Simulation summary

[r2SCAN+rVV10] bare Al(111), surface Al atom (bonded to 9 Al, and to Si of the adsorbate; 0.2 Å above the adsorbate-free surface's top heavy atom) beside intact adsorbed SiHCl3, coverage 0.91 per nm² (remark: partly dissociated, with a bond stretched by over 18%; at best metastable, as a reacted form is lower): shortest bond length Al-Al = 2.82 Å, longest bond length Al-Al = 2.95 Å, bond length Al-Si (to the adsorbate) = 2.51 Å